r2SCAN meta-GGA gives an atomically thin sheet of TlOsOCl<sub>4</sub> (C2/m) (2 layers thick) an average DOS within approximately ±0.2 eV of the Fermi level of 0.444 states/eV per atom.
r2SCAN+SOC predicts that the (001) facet of ZnAgPd<sub>3</sub> (C2/m) (21.1-Å-thick slab) has an average DOS within approximately ±0.2 eV of the Fermi level of 0.367 states/eV per atom.
r2SCAN meta-GGA predicts that the (100) facet of Ga<sub>2</sub>AgSc<sub>2</sub> (P4/mbm) (10.1-Å-thick slab) has an average DOS within approximately ±0.2 eV of the Fermi level of 0.848 states/eV per atom.
rev-vdW-DF2 gives AlNb<sub>2</sub>Ta (P4/mmm) an average DOS within approximately ±0.2 eV of the Fermi level of 0.652 states/eV per atom.
DFT (PBEsol) gives In<sub>2</sub>NiPd (Fm-3m) an average DOS within approximately ±0.2 eV of the Fermi level of 0.394 states/eV per atom, an average electron speed at the Fermi level of 8.801 10⁵ m/s, a Voigt–Reuss–Hill shear modulus of 33.94 GPa, a Hill-averaged Young's modulus of 94.09 GPa, a C<sub>11</sub> of 157.5 GPa and a C<sub>12</sub> of 127.5 GPa.
DFT (PBEsol) gives the (11-20) facet of CuCo<sub>3</sub> (R-3m) (6.1-Å-thick slab) an average DOS within approximately ±0.2 eV of the Fermi level of 1.040 states/eV per atom, a spin polarisation in the vicinity of the Fermi level of -69.78 % and a max. atomic spin moment m<sub>s</sub> of 1.871 Bohr magnetons.
DFT (PBEsol) gives the (110) surface of Au4Ag5 (I4/mmm) (6.1 Å film) (remark: doubtful: the k-mesh, or the interpolation on it, may be too coarse) an average DOS within approximately ±0.2 eV of the Fermi level of 0.319 states/eV per atom.
DFT (PBEsol) gives the (110) facet of GaCoMnNb (F-43m) (4.2-Å-thick slab) an average DOS within approximately ±0.2 eV of the Fermi level of 1.090 states/eV per atom, a spin polarisation in the vicinity of the Fermi level of -45.94 % and a max. atomic spin moment m<sub>s</sub> of 2.046 Bohr magnetons.
BEEF-vdW gives Ba2Pt6GaAs (R-3m) an average DOS within approximately ±0.2 eV of the Fermi level of 0.425 states/eV per atom.
r2SCAN meta-GGA predicts that the (10-10) surface of La3Rh2AgIn3 (P-62m) (13.1 Å film) has an average DOS within approximately ±0.2 eV of the Fermi level of 0.614 states/eV per atom.
HSE06 hybrid DFT gives a (010) thin film of TiScGe<sub>4</sub> (~9 Å thick, indexed on the ordered crystal's axes, outermost Sc replaced by La) an average DOS within approximately ±0.2 eV of the Fermi level of 0.384 states/eV per atom, a spin polarisation in the vicinity of the Fermi level of -10.79 % and a max. atomic spin moment m<sub>s</sub> of 0.544 Bohr magnetons.
HSE06 hybrid DFT gives Mg<sub>4</sub>CaBa<sub>5</sub> (P4/mmm) an average DOS within approximately ±0.2 eV of the Fermi level of 0.901 states/eV per atom.
DFT (PBEsol) gives Nb<sub>4</sub>C<sub>2</sub>SiGe (P-6m2) an average DOS within approximately ±0.2 eV of the Fermi level of 0.388 states/eV per atom, a Voigt–Reuss–Hill shear modulus of 105.2 GPa, a Hill-averaged Young's modulus of 270.9 GPa, a C<sub>11</sub> of 308.1 GPa, a C<sub>12</sub> of 138.1 GPa and a C<sub>13</sub> of 181.1 GPa.
DFT-LDA predicts that the (100) facet of InAu<sub>3</sub>Sb<sub>2</sub> (I4/mmm) (4.0-Å-thick slab) (remark: doubtful) has an average DOS within approximately ±0.2 eV of the Fermi level of 0.535 states/eV per atom.
PBEsol+D3(BJ) gives Cd<sub>2</sub>SeTe (P4/nmm) an average DOS within approximately ±0.2 eV of the Fermi level of 0.368 states/eV per atom.
DFT (PBEsol) gives Pd<sub>3</sub>Sc<sub>2</sub>Mg (P4/mmm) an average DOS within approximately ±0.2 eV of the Fermi level of 0.530 states/eV per atom.